Q: What does r2SCAN+rVV10 on rev-vdW-DF2 geometries give for an ordered monolayer of the amine C18H39N (R-NH2 → RNH2*, R = octadecyl) on pristine NiAl(110) (1-molecule cell, 4.33 molecules/nm²) (remark: this kind of calculation missed its lab check; such changes were mostly too negative)?
A: The change in work function on coating is -2.99 eV.

Q: What does optB88-vdW on rev-vdW-DF2 geometries give for an ordered monolayer of the carboxylic acid C7H6O2 (R-COOH → RCOO* + ½ H2, R = phenyl) on bare Cu(110) surface (2-molecule cell, 4.46 molecules/nm²) (remark: this kind of calculation missed its lab check; such changes were mostly too negative; noisy by about 0.05 eV; a thicker slab binds a little more weakly)?
A: The change in work function on coating is -0.50 eV.

Q: What does r2SCAN+rVV10 on rev-vdW-DF2 geometries give for an ordered monolayer of the phosphonic acid C6H2F5O3P (R-PO(OH)2 → RPO3H* + H*, R = pentafluorophenyl, H* on a surface anion) on bare GaN(10-10) (3.04 molecules per nm², 1 per cell) (remark: this kind of calculation missed its lab check; such changes were mostly too negative; protons moved, so the layer isn't quite the equation's product)?
A: The change in work function on coating (the step in the vacuum level, with no band bending) is 2.06 eV.

Q: What does rev-vdW-DF2 give for an ordered monolayer of the thiol C6H5F9S (R-SH → RS* + H*, R = 1H,1H,2H,2H-perfluorohexyl, H* on a surface anion) on bare wurtzite ZnO(10-10) (2.98 molecules per nm², 1 per cell) (remark: this kind of calculation missed its lab check; such changes were mostly too negative)?
A: The change in work function on coating (the step in the vacuum level, with no band bending) is 0.21 eV.

Q: What does BEEF-vdW on rev-vdW-DF2 geometries give for an ordered monolayer of the thiol C6H6S (R-SH → RS* + ½ H2, R = phenyl) on pristine ZrN(100) (2-molecule cell, 3.82 molecules/nm²) (remark: this kind of calculation missed its lab check; such changes were mostly too negative)?
A: The change in work function on coating is 1.05 eV.

Q: What does r2SCAN+rVV10 on rev-vdW-DF2 geometries give for an ordered monolayer of the phosphonic acid C18H39O3P (R-PO(OH)2 → RPO3* + H2, R = octadecyl) on bare Ir(111) surface (2-molecule cell, 4.49 molecules/nm²) (remark: this kind of calculation missed its lab check; such changes were mostly too negative)?
A: The change in work function on coating is -1.71 eV.

Q: What does optB88-vdW on rev-vdW-DF2 geometries give for an ordered monolayer of the alkene C10H20 (Ge-H* + R-CH=CH2 → Ge-CH2CH2R*, R = octyl) on Ge(111):H (1 H per topmost Ge) (2-molecule cell, 4.81 molecules/nm²) (remark: this kind of calculation missed its lab check; such changes were mostly too negative)?
A: The change in work function on coating (the step in the vacuum level, with no band bending) is -0.89 eV.

Q: What does rev-vdW-DF2 give for an ordered monolayer of the carboxylic acid C7H5F9O2 (R-COOH → RCOO* + ½ H2, R = 1H,1H,2H,2H-perfluorohexyl) on bare Al(111) (2.9 molecules per nm², 1 per cell) (remark: this kind of calculation missed its lab check; such changes were mostly too negative; a thicker slab binds a little more weakly)?
A: The change in work function on coating is -0.53 eV.